First-principles data

PBE0-D3(BJ)//ωB97X-D3(BJ) predicts that the reactant-complex minimum on the gas-phase potential energy surface for HfI4 + Si(NH2)4 → Hf(NH2)I3 + SiI(NH2)3 (singlet; second reactant: a molecular model of an amino group; surface modeled: silicon nitride) (remark: not checked against measurements) has an enthalpy minus the summed enthalpies of the isolated reactants, all at 298 K of -162.6 kJ/mol.
HSE06 on r²SCAN geometries predicts that a Ga atom (bonded to 4 O at 1.81 to 1.94 Å) (the higher in coupling of 2 such) in low-density a-InGaZnO4 model with ρ = 4.75 g·cm⁻³ (undefected host, quenched structure no. 1) (remark: such values missed their lab check; a learned potential made the glass) has a quadrupole interaction constant C_Q of the ⁷¹Ga nucleus of 25.6 MHz.
r²SCAN with HSE06 band edges + a hydrogenic model with r²SCAN's band mass predicts that substitutional Be on the Ge site in zinc-blende Ge0.5Si0.5 [F-43m] (under the most favourable growth conditions for the dopant, Δμ_Be = 0 eV and Δμ_Ge = 0 eV relative to the elemental phases) (remark: not checked against measurements) has an energy of formation for net charge 0 with the electron chemical potential at the VBM of 2.33 eV and an energy of formation for net charge -1 with the electron chemical potential at the VBM of 2.37 eV.
HISS predicts that a complex of added H and an N dangling bond (two Si nearest neighbors) in the vicinity of the Si3N4/Si(001) interface (at a depth of 0.6 Å in amorphous Si3N4 from interface 2) (remark: one site in one model; a lower structure may be missing; not checked against measurements) has a ΔE_rxn for passivation (ref. molecular H2, E_F at Si midgap, neg. = exothermic) of -1.23 eV.